Formula; Symmetry; Theory; Refractive index n (λ → ∞); Optical permittivity ε_opt; Index of refraction at 589 nm; Birefringence in the long-wavelength limit; Δn(589 nm); Abbe number
C9H11Br2NO5; P-1, #2; r2SCAN+rVV10 shifted to the HSE06 gap; 1.71; 2.91; 1.73; 0.045; 0.052; 42